[rev-vdW-DF2] Pd2Se3S (Pc), at 1 GPa: calculated band gap E_g = 0.00 eV
[GGA-PBEsol] C1 In2 S1 (#160), under biaxial strain of +2% in the (0001) plane: lattice constant a = 3.871 Å, cell parameter along the c axis = 19.61 Å, density = 5.358 g/cc, average nearest-neighbour interatomic distance = 2.285 Å, distance from carbon to the closest atom in its first coordination shell = 2.155 Å, maximum distance from C to its first-shell neighbors = 2.269 Å
[DFT-LDA] O5 Ti1 W1 (#38): ΔE_f = -2.79 eV atom⁻¹
[r²SCAN] F8 Li5 V1 (#65): magnetization M = 0.14 Bohr magnetons per atom
[GGA-PBEsol] Al2 Cu1 Ru1 (#123): density of states within about 0.2 eV of the Fermi energy = 0.302 states/eV per atom, ⟨v_F⟩ = 6.543 10⁵ m/s, Hill-averaged shear modulus G_H = 91.43 GPa, Young's modulus (Voigt–Reuss–Hill average) = 232.2 GPa, second-order elastic constant C11 = 260.2 GPa, second-order elastic constant C12 = 126.0 GPa
[PET-OMAD-S+D3(BJ) (machine-learned potential)] Cl12 In1 K4 Ta1 (#166), under biaxial strain of +1.5% in the (0001) plane: ΔE vs. the undeformed cell = 1.203 meV atom⁻¹, mean in-plane stress (negative in compression) = 0.471 GPa
[rVV10] Cl2 F2 K2 Mg1 (#139): harmonic average of the effective mass of holes over crystal directions = 1.661 m_0
[PBE0@PBE] Mg2 Na4 S3 Se1 (#42), ε_[010] = +3%, uniaxial: calculated smallest direct gap = 4.226 eV